Computed values

dissociative ionization of gaseous Cr(CO)4(N2) to Cr(CO)3(N2)⁺ + CO + 2e⁻ by electron impact; B2GP-PLYP-D3(BJ)//ωB97X-D3(BJ) (remark: this method's mean absolute error is over its lab check's limit); thermochemical threshold at 0 K: 9.30 eV